[r²SCAN] TiV₂Mn₂Co (space group #164): maximum on-site magnetic moment = 1.25 μ_B, magnetization = 0.21 T, magnitude of the spin polarisation of the Fermi-level density of states = 62 %
[r²SCAN] BaCoN (space group #123): maximum on-site magnetic moment = 1.38 μ_B, magnetization = 0.00 T, magnitude of the spin polarisation of the Fermi-level density of states = 0.00 %, energy by which FM order is favored over the best competing order = -314 meV per magnetic atom
[r²SCAN] AgIrO₃ (space group #51) (remark: the magnetic order is undecided): maximum on-site magnetic moment = 0.12 μ_B, magnetization = 0.05 T, magnitude of the spin polarisation of the Fermi-level density of states = 11 %, energy by which FM order is favored over the best competing order = 1.6 meV per magnetic atom
[r²SCAN] TiV₄Ag (space group #129): maximum on-site magnetic moment = 0.83 μ_B, magnetization = 0.00 T, magnitude of the spin polarisation of the Fermi-level density of states = 0.00 %, energy by which FM order is favored over the best competing order = -13 meV per magnetic atom
[r²SCAN] Ca2Ni2O5 (space group Pbam): maximum on-site magnetic moment = 0.79 μ_B, magnetization = 0.00 T, magnitude of the spin polarisation of the Fermi-level density of states = 0.00 %, energy by which FM order is favored over the best competing order = -9 meV per magnetic atom
[r²SCAN] Ba₇Ru₈O₃₂ (space group #81) (remark: the magnetic order is undecided): maximum on-site magnetic moment = 0.80 μ_B, magnetization = 0.03 T, magnitude of the spin polarisation of the Fermi-level density of states = 89 %, energy by which FM order is favored over the best competing order = -3 meV per magnetic atom
[r²SCAN] Ti4Ru3 (space group R-3): maximum on-site magnetic moment = 1.14 μ_B, magnetization = 0.00 T, magnitude of the spin polarisation of the Fermi-level density of states = 0.00 %, energy by which FM order is favored over the best competing order = -25 meV per magnetic atom
[r²SCAN+rVV10] MnClF (space group #59): maximum on-site magnetic moment = 4.14 μ_B, magnetization = 0.00 T, energy by which FM order is favored over the best competing order = -35 meV per magnetic atom
[HSE06] Sr₄Pb₄FeGa₃V₄O₂₄ (space group #215): maximum on-site magnetic moment = 4.00 μ_B, magnetization = 0.00 T
[r²SCAN+U+rVV10] Cu₃TiO₄ (space group #10): maximum on-site magnetic moment = 0.63 μ_B, magnetization = 0.00 T, energy by which FM order is favored over the best competing order = -3 meV per magnetic atom
[r²SCAN] Sm₅Pt₂In (space group #140) (remark: 4f moments left out): maximum on-site magnetic moment = 0.04 μ_B, magnetization = 0.03 T, magnitude of the spin polarisation of the Fermi-level density of states = 3 %
[r²SCAN] ScFe₄Co₃ (space group #123): maximum on-site magnetic moment = 3.08 μ_B, magnetization = 0.00 T, magnitude of the spin polarisation of the Fermi-level density of states = 0.00 %, energy by which FM order is favored over the best competing order = -11 meV per magnetic atom
[r²SCAN] WMn4Ge4 (space group I4/m): maximum on-site magnetic moment = 3.20 μ_B, magnetization = 0.00 T, magnitude of the spin polarisation of the Fermi-level density of states = 0.00 %, energy by which FM order is favored over the best competing order = -46 meV per magnetic atom
[r²SCAN+rVV10] MnBr₃ (space group #70): maximum on-site magnetic moment = 3.76 μ_B, magnetization = 0.00 T, energy by which FM order is favored over the best competing order = -18 meV per magnetic atom
[r²SCAN] Ce₂ZrN₃ (space group #164) (remark: the magnetic order is undecided): maximum on-site magnetic moment = 0.39 μ_B, magnetization = 0.00 T, magnitude of the spin polarisation of the Fermi-level density of states = 0.00 %, energy by which FM order is favored over the best competing order = -3 meV per magnetic atom
[r²SCAN] Pr₇Ni₂₉Ru₆ (space group #174) (remark: 4f moments left out): maximum on-site magnetic moment = 0.90 μ_B, magnetization = 0.32 T, magnitude of the spin polarisation of the Fermi-level density of states = 29 %, energy by which FM order is favored over the best competing order = 9.3 meV per magnetic atom
[r²SCAN] Ag2Ru2O7 (space group Fd-3m): maximum on-site magnetic moment = 1.16 μ_B, magnetization = 0.15 T, magnitude of the spin polarisation of the Fermi-level density of states = 12 %, energy by which FM order is favored over the best competing order = -23 meV per magnetic atom
[r²SCAN] Fe₃CoAs₈ (space group #10): maximum on-site magnetic moment = 0.89 μ_B, magnetization = 0.04 T, magnitude of the spin polarisation of the Fermi-level density of states = 7 %, energy by which FM order is favored over the best competing order = -26 meV per magnetic atom
[r²SCAN] Ba₄Fe₂Hf₂O₁₁ (space group #123): maximum on-site magnetic moment = 3.59 μ_B, magnetization = 0.00 T, energy by which FM order is favored over the best competing order = -211 meV per magnetic atom
[r²SCAN] In4TiRu(BO3)6 (space group P-1): maximum on-site magnetic moment = 0.54 μ_B, magnetization = 0.00 T, energy by which FM order is favored over the best competing order = -46.9 meV per magnetic atom
[r²SCAN+rVV10] Sc₂VO₅ (space group #36) (remark: the magnetic order is undecided): maximum on-site magnetic moment = 0.73 μ_B, magnetization = 0.00 T, energy by which FM order is favored over the best competing order = 0.0 meV per magnetic atom
[r²SCAN] CoPt (space group #164): maximum on-site magnetic moment = 2.13 μ_B, magnetization = 0.00 T, magnitude of the spin polarisation of the Fermi-level density of states = 0.00 %, energy by which FM order is favored over the best competing order = -11.6 meV per magnetic atom; vs measured: CoPt (CuAuI type, P4/mmm): ordered moment 1.6 μB (for Co, ordered); CoPt (L1_0, P4/mmm): saturation magnetisation 1.02 T
[r²SCAN+U] Ag2CoGeO4 (space group Pc) (remark: the magnetic order is undecided): maximum on-site magnetic moment = 2.50 μ_B, magnetization = 0.00 T, energy by which FM order is favored over the best competing order = 0.0 meV per magnetic atom
[r²SCAN] BiCuSc₂Mo₆O₂₄ (space group #4) (remark: the magnetic order is undecided): maximum on-site magnetic moment = 1.07 μ_B, magnetization = 0.04 T, energy by which FM order is favored over the best competing order = 0.0 meV per magnetic atom